SbNbO4 (Pna21), -0.5% biaxial strain in the (001) plane by DFT (LDA) → calculated smallest valence-to-conduction band gap at the same k-point 2.659 eV; vs measured: unstrained SbNbO4 (Pna21): band gap 3.1 eV (powder)
PtMoSi (F-43m) by DFT (LDA) → volume per atom 16.6 Å^3/atom
ordered Mg0.5Zn0.5Se (Cm), uniaxial [001] strain of +2.4%, laterally clamped by DFT (LDA) → harmonic average of the effective mass of holes over crystal directions 0.332 m_e
Y2MgH8, two-dimensional structure by DFT (r2SCAN) (remark: without LO-TO splitting) → ω_max(Γ) 1742 cm⁻¹
TaSi3C2Ge2 (Pm) by DFT (r2SCAN) → density of electronic states g(E) within roughly 0.2 eV on either side of the Fermi level 0.289 states/eV per atom
Ga2LuScO6 (P-3m1), at 5 GPa by TPSS → calculated bandgap energy 3.08 eV
FeLi2Te2 (P-4m2), -1% equibiaxial strain in (001) by DFT (PBEsol) (remark: not the ground state) → volume per atom 24.2 Å^3/atom
ordered Cd0.1Zn0.9 (Amm2), at 2.5 GPa by PET-OMat-S (machine-learned potential) → volume per atom 15.3 Å^3/atom
BiSb3S6, two-dimensional structure by GLLB-SC → calculated smallest valence-to-conduction band gap at the same k-point 2.177 eV
CuAl3S3Te2 (P-62m) by PET-OMAD-S (machine-learned potential) → c11 -143.6 GPa, c12 265.5 GPa, c13 31.04 GPa, c33 66.73 GPa, c44 5.77 GPa
alpha-Ti3C2Si by DFT (PBE) → density of electronic states g(E) within roughly 0.4 eV on either side of the Fermi level 0.306 states/eV per atom
CuPt-ordered In0.5Ga0.5P (R3m), -3.6% biaxial (10-10) strain at constant perpendicular cell length by HSE06@PBE → calculated bandgap energy 1.46 eV; vs measured: unstrained In0.5Ga0.5P (CuPt-ordered, R3m): band gap 1.85 eV (298 K, ordered alloy, smallest gap observed)
HgZnS2 (P3m1), -1% uniaxial strain along [11-20] by Stillinger-Weber (force field) → volume per atom 22.3 Å^3/atom
PbB2CGe (Ima2), at 6 GPa by DFT (PBEsol) → lattice parameter a 8.205 Å, unit-cell parameter b 6.392 Å, c 5.533 Å, crystallographic density Dx 7.175 g/cm³, average nearest-neighbour interatomic distance 1.860 Å, minimum distance from Ge to its nearest neighbors 1.971 Å
zinc-blende HfC (F-43m) by DFT (PBEsol) → VRH shear modulus G 21.72 GPa, VRH-averaged elastic modulus E 62.43 GPa, c11 171.7 GPa, c12 163.4 GPa, c44 54.09 GPa; vs measured: HfC (rock salt, Fm-3m): shear modulus 179 GPa, Young's modulus 424 GPa
CrMnSTe (P3m1) by DFT (PBE) → magnetic moment per atom 0.23 μ_B/atom
Cd2SiMoO7 (Cm) by DFT (PBEsol) → harmonic average of the effective mass of holes over crystal directions 3.314 m_e
TaYLi4O6 (C2) by DFT (r2SCAN) (remark: doubtful) → harmonic average of the effective mass of holes over crystal directions 1.820 m_e
SiO2 (P6222), +1.5% uniaxial strain along [1-100], other dimensions held by non-SCC DFTB (tight binding) → energy difference ΔE with respect to the unstrained lattice 1.895 meV/atom, uniaxial stress σ (positive in tension) 3.119 GPa
ZrSi5N8 (I-4) by DFT (PBEsol) → me* 1.02 m_e
Zr4C3N (Pm-3m) by DFT (PBE) → density of electronic states g(E) within roughly 0.2 eV on either side of the Fermi level 0.202 states/eV per atom
La2Pd3IrGa4 (P4mm) by DFT (PBE) → formation energy from the elements -0.80 eV per atom
SnVS2Se2, two-dimensional structure by DFT (PBE) → average nearest-neighbour interatomic distance 2.483 Å, height difference Δz between the highest and lowest atoms 3.257 Å, lattice parameter a 3.472 Å, unit-cell parameter b 6.512 Å, average nearest-neighbor distance at the 6-coordinate V site 2.447 Å
Os4Al13 (C2/m), +0.75% [100] uniaxial strain by DFT (PBE) → volume per atom 15.6 Å^3/atom